DFT (LDA) predicts that tetragonal hafnium tantalum carbide (HfTaC$_2$) in #129 has a density of states N(E) averaged over approximately E$_F$ ± 0.2 eV of 0.270 states/eV per atom.
DFT-PBEsol gives the (10$\bar{1}$0) surface plane of hexagonal PdNi$_5$ intermetallic in #189 (11.3 Å film) a work function of 4.63 eV.
HISS+SOC gives orthorhombic palladium platinum germanide (Pd$_4$Pt$_2$Ge$_3$) in #38 a density of states N(E) averaged over approximately E$_F$ ± 0.4 eV of 0.161 states/eV per atom.
DFT-HSE06 predicts that the (010) surface of SnZnGe2O6 in C2/c (10.2 Å film) has a CBM depth below vacuum of 3.63 eV.
vdW-DF-C09 gives a neutral Mg vacancy in Mg3Y3IrAgCu in P3 (27-atom cell, from the pure elements) (remark: doubtful: it includes the strain energy of another functional's geometry) an E$_{form}$ of 1.81 eV.
PBEsol+D3(BJ) gives the orthorhombic Ga$_2$BiSbO$_8$ (010) surface in #65 (10.0 Å film) (remark: doubtful: it includes the strain energy of another functional's geometry) a surface energy per unit area of 0.97 J m-2.
DFT-PBEsol predicts that Fe2Co5Si in Pbam has a bulk modulus K of 225 GPa.
DFT-PBEsol predicts that tetragonal calcium lanthanum cobalt arsenide (CaLaCo$_4$As$_4$) in #123 has a unit cell dimension a of 3.964 Å, a lattice parameter c of 10.32 Å, a density ρ of 7.317 g/cc, an avg. NN distance r$_{NN}$ of 2.468 Å and a shortest nearest-neighbor distance of 2.298 Å.
DFT-r2SCAN gives rhombohedral Pd$_3$Ni$_4$ intermetallic in #160 a density of states N(E) averaged over approximately E$_F$ ± 0.4 eV of 1.024 states/eV per atom, a spin polarisation of the electronic states near the Fermi level of -67.12 % and a maximum local spin moment of 1.070 μ_B.
HSE12 predicts that monoclinic bismuth indium selenide (BiIn$_3$Se$_6$) in #11 has a calculated smallest direct gap of 2.080 eV.
DFT-r2SCAN predicts that tetragonal magnesium lanthanum palladium arsenide (MgLa$_2$Pd$_3$As$_4$) in #115 has a density of states N(E) averaged over approximately E$_F$ ± 0.4 eV of 0.326 states/eV per atom.
DFT-PBEsol predicts that the (010) surface plane of monoclinic Sr$_2$AgAl intermetallic in #11 (11.6 Å film) has a work function of 2.84 eV.
DFT-r2SCAN gives the (101) surface plane of tetragonal Y$_5$Sc$_4$Rh$_4$ intermetallic in #87 (11.8 Å film) a work function of 3.06 eV.
DFT-r2SCAN predicts that the (101) surface plane of tetragonal Sr$_4$Ag intermetallic in #87 (11.2 Å film) has a density of states N(E) averaged over approximately E$_F$ ± 0.2 eV of 1.145 states/eV per atom.
HISS predicts that palladium at the nickel position (Pd$_{\mathrm{Ni}}$) (next to 2 Au and 10 Ni) in tetragonal Ni$_8$Au intermetallic in #139 (12.5% Pd) (remark: doubtful: the cell isn't fully relaxed) has a density of states N(E) averaged over approximately E$_F$ ± 0.4 eV of 0.242 states/eV per atom, a spin polarisation of the electronic states near the Fermi level of -17.53 %, a net spin magnetic moment per cell of 6.924 μ_B and a maximum local spin moment of 1.026 μ_B.
DFT-PBEsol predicts that the low-temperature triclinic IrTe$_2$ (100) surface (9.1 Å film) has a density of states N(E) averaged over approximately E$_F$ ± 0.2 eV of 0.395 states/eV per atom.